First-principles data

According to r2SCAN+rVV10, the (0 0 1) face of beta-vanadia has a surface energy γ of 0.20 J/m^2. At the PBEsol level, the (1 0 1) face of thorium nickel phosphide (ThNi5P2) (space group #71) (treated as non-magnetic) shows a surface energy γ of 1.83 J/m^2.